Computed values

[r²SCAN+rVV10] Cs6AuH3F2 in C2/m: mean Bader basin volume (Cs) = 39.3 Å³, mean Bader basin volume (Au) = 43.2 Å³, mean Bader basin volume (H) = 20.3 Å³, mean Bader basin volume (F) = 19.2 Å³
[r²SCAN+rVV10] TeSe in Pmmn: electrons per atom (filled shells, Te 5s) = 1.9, band centre from the Fermi level (filled shells, Te 5s) = -11.07 eV, electrons per atom (filled shells, Te 5p) = 3.8, band centre from the Fermi level (filled shells, Te 5p) = -2.81 eV, electrons per atom (filled shells, Se 4p) = 4.3, band centre from the Fermi level (filled shells, Se 4p) = -3.16 eV